| Compound | System | Method | Remark | Result |
|---|---|---|---|---|
| a-InGaZnO4 at a low density of 5.24 g/cm³ | O atom (of those within 4 Å) whose 1s level changes most at an O vacancy holding two H (charge 0) | LAK ΔSCF on r²SCAN geometries | not checked against measurements; a learned potential made the glass; some sites include a lasting rearrangement of the glass | average O 1s binding energy shift of 8 sites with respect to the O average in the defect-free film 0.07 eV; O 1s BE shift vs. the defect-free film's O mean (lowest of 8 sites) -0.90 eV; O 1s core-level binding energy shift relative to the O average in the defect-free film (maximum over 8 sites) 0.85 eV; 1-standard-deviation spread of the O 1s XPS chemical shift over 8 sites 0.54 eV |
| a-HfO2/a-Al2O3 stack | O atom (bonded to 1 Al at 1.70 Å and 1 Hf at 1.90 Å with an angle of 147°; 1.5 Å from the defect's centre; 0.4 Å into the amorphous Al2O3 from the interface) at an O vacancy (charge +2; 0.5 Å into the amorphous Al2O3 from the interface) in a stack | PBEsol ΔSCF on HSE06 geometries | atoms' shifts narrowly missed their lab check; one small model of the interface; includes a wider rearrangement of the stack | ΔEB(O 1s) relative to the same atom in the defect-free system -0.13 eV; ΔEB^initial(O 1s) vs. the same atom without the defect -0.20 eV; final-state contribution to the O 1s core-level shift relative to the same atom without the defect 0.07 eV |
| α-cristobalite SiO2(101) with 4.9 single silanols per nm² | O atom (in AlCl3HHfO2; bonded to Al and Hf) of the adsorbed product of the step Al-O-H* + HfCl4 → Al-O-HfCl3* + HCl (earlier: AlMe3 monomer binds at O-H and loses Me as CH4, then H2O replaces the grafted group's Me with OH, releasing CH4 (twice)), coverage 0.61 per nm² | r²SCAN ΔSCF on r²SCAN+rVV10 geometries | not checked against measurements; the product may have lower forms | O 1s core-level shift with respect to O bound to 2 H atoms in gaseous H2O -3.33 eV; initial-state contribution to the O 1s core-level shift relative to O bonded to 2 H in gas-phase H2O -0.07 eV; final-state relaxation contribution to the O 1s chemical shift from oxygen bonded to 2 hydrogen atoms in the free H2O molecule -3.26 eV |
| OH-terminated amorphous HfO2 (6.7 OH nm⁻²) | O atom (in CO2; bonded to C, and to Hf of the surface) of reacted CO2 (turned into CHO3 (with OH from the slab, on Hf)), at a coverage of 0.84/nm² | PBEsol ΔSCF on r²SCAN+rVV10 geometries | not checked against measurements; one small patch, and a learned potential made the glass; other products may be lower | ΔEB(O 1s) relative to C-bonded O in CO2 gas -5.14 eV |
| model structure 2 for the SiO2-on-Si(111) system | O atom (bonded to 1 H at 0.96 Å and 1 Si at 1.65 Å with an angle of 116°; 0.7 Å into the amorphous SiO2 from the interface) in a stack | HSE06 ΔSCF | atoms' shifts narrowly missed their lab check; one small model of the interface | O 1s core-electron binding energy shift (ΔCEBE), with the a-SiO2 interior average set to zero -1.06 eV |